Calculated properties

TiPtSe4 in P2/m; rVV10; mean atomic volume 23 Å^3/atom
Ge3 N8 Sn3 in No. 44; r2SCAN+D3(BJ)-ATM (remark: without LO-TO splitting); maximum zone-center phonon frequency (no LO-TO splitting) 848 cm⁻¹
In1 Na5 S2 Se2 in No. 4; LDA; theoretical bandgap energy 1.5 eV
MgHgS2 in R3m, -3% biaxial strain in the (0001) plane; r²SCAN; mean atomic volume 23 Å^3/atom